We ran PET-MAD-S 1.6 (machine-learned potential) on Ba1 Mg4 Si1 Sn2 [P4/mmm] and found that its Voigt–Reuss–Hill shear modulus is 33.90 GPa, its modulus of elasticity (Hill average) is 81.09 GPa, its C11 is 94.02 GPa, its C12 is 17.53 GPa, its C13 is 23.98 GPa and its C33 is 81.54 GPa. When O6 Pb1 Si1 Te1 [P312] (constrained to the PbGeTeO6 lattice) is calculated with mBJ, the calculated lowest direct band-gap energy E_dir is 3.615 eV. We ran PBEsol on Mg2 Pt1 [Fm-3m] and found that its Γ-point frequency of the computational cell's topmost phonon branch is 304.9 1/cm. We ran r2SCAN on Pd5 Ti3 [P4/mmm] (biaxially strained by +3% in the (001) plane, cell otherwise fixed) (remark: without LO-TO splitting) and found that its maximum zone-center phonon frequency (no LO-TO splitting) is 240 1/cm.